Task: estimate the optB88-vdW//rev-vdW-DF2 result for an adlayer of atomic Cl on Si/Ti-terminated Ti5Si3(0001) (1.44 nm² cell) (remark: not checked against measurements; the surface itself rearranges; at best metastable in rev-vdW-DF2; its magnetic state may differ from rev-vdW-DF2's; the program warned about an electronic state; may be far too high, as forms that rebuild the surface were set aside).
Answer: mean formation energy per adsorbate at 12.5 per nm², against Cl2(g) -1.83 eV

Task: estimate the scalar-relativistic r2SCAN result for an isolated neutral Ti–W atom pair (lowest electronic state found, unrestricted calculation).
Answer: ⟨S²⟩ value at R = 1.3 Å 0.00, ⟨S²⟩ value at R = 1.4 Å 0.00, ⟨S²⟩ value at R = 1.5 Å 2.01, ⟨S²⟩ value at R = 1.6 Å 2.01, ⟨S²⟩ value at R = 1.8 Å 1.13 and ⟨S²⟩ value at R = 2 Å 2.20

Q: What does r2SCAN meta-GGA give for an extra Mo atom in hydrogenated amorphous silicon carbonitride (SiCN:H) with 39% H (charge 0, mean over cells' lowest sites) (remark: this method missed its lab check; the glass is a bond-switching model)?
A: The nearest-neighbour distance from Mo is 1.80 Å.

Task: estimate the r2SCAN on HSE06 geometries result for F at an interstitial site (F_i) in InGaZnO4 (IGZO) [P2/m] (Ga and Zn ordered in rows, charge +2, spin 3/2, about Cs symmetry, nucleus: O with 2 Ga at 1.82 to 2.10 Å and 2 Zn at 2.14 to 2.17 Å, 2.32 Å from the atom with the most spin).
Answer: oxygen-17 quadrupole coupling constant (QCC) -4.00 MHz and integrated spin magnetization in the atom's Voronoi volume 0.325 electrons

Q: What does LC-ωPBE-D3(BJ)/SMD//B3LYP-D4 give for hydrolysis of the Sc–N bond in the ScN cluster model Sc(OH)2(H2O)-NHSc(OH)2(H2O) by H2O in aqueous solution (hydrolytic cleavage in neat water with 3 additional explicit waters) (remark: this method missed its lab check; the metal has fewer neighbors than in many solids, so may react far more easily than its film; the metal may hold too few waters; ωB97M-V's barriers on metals are below measured ones; forms with a further bridge, which can be much lower, were left out)?
A: The Gibbs energy of activation at 25 °C taken as the largest increase from the reactants or any preceding minimum is 52.7 kJ/mol and the per-bond log10 TST rate (rate in s⁻¹) in water alone at T = 25 °C is 3.6.

Q: What does HSE06//r2SCAN+rVV10 give for the removal of one surface atom as H2O(g) on amorphous HfO2 with F (rearranged, 6.7 HF adsorbed per nm²) (A = 1.20 nm² per surface cell) (remark: not checked against measurements; a rebuilt layer, which a real surface needn't reach; an upper bound; one patch of a glass that a learned potential made)?
A: The energy cost of removal at the easiest site found, with any ligands abstracted from the surface is 0.86 eV.

Task: estimate the HISS result for interstitial H near the interface of amorphous HfO2 on amorphous InGaZnO4 (5.8 Å into the amorphous InGaZnO4 from interface 1, bonded to 1 O at charge +1, bonded to 1 Ga + 1 In + 1 Zn at charge -1, Fermi level at the VBM of amorphous InGaZnO4, against H2 molecules) (remark: one site in one model; not checked against measurements).
Answer: defect formation energy in charge state +1 -3.75 eV and defect formation energy in charge state -1 4.29 eV

Task: estimate the scalar-relativistic PBE0 result for an isolated neutral Zn–Ir atom pair (head-on approach along the lowest potential curve found, at the stated c.m. energy) (remark: not checked against measurements; lacks spin-orbit coupling, which matters here).
Answer: distance of closest approach at 1 eV 1.916 Å, distance of closest approach at 3 eV 1.798 Å, distance of closest approach at 10 eV 1.603 Å, distance of closest approach at 30 eV 1.374 Å and distance of closest approach at 100 eV 1.110 Å